{"formula": "SmVO4", "sg": "I41/amd", "xc": "GW (G₀W₀@r2SCAN)", "remark": "4f levels left out", "calculated bandgap energy [eV]": 5.25}
{"formula": "triclinic TlMoBr5", "sg": "#2", "xc": "r2SCAN+U+rVV10", "me* at 2° from b [mₑ]": 0.37, "electron effective mass along a direction 19° from [10−1] [mₑ]": 2.3, "electron effective mass along a direction 13° from [1−11] [mₑ]": 4.3}
{"formula": "monoclinic CuZnCoF6", "sg": "#15", "xc": "r2SCAN+U", "electron effective mass [mₑ]": 7.00}
{"formula": "rhombohedral Na2Hg(CO3)2", "sg": "#148", "xc": "r2SCAN", "stiffness matrix element C11 [GPa]": 105, "stiffness matrix element C12 [GPa]": 57.6, "stiffness matrix element C13 [GPa]": 40.3, "stiffness matrix element C33 [GPa]": 91.2, "stiffness matrix element C44 [GPa]": 7.1, "stiffness matrix element C14 [GPa]": 0.2}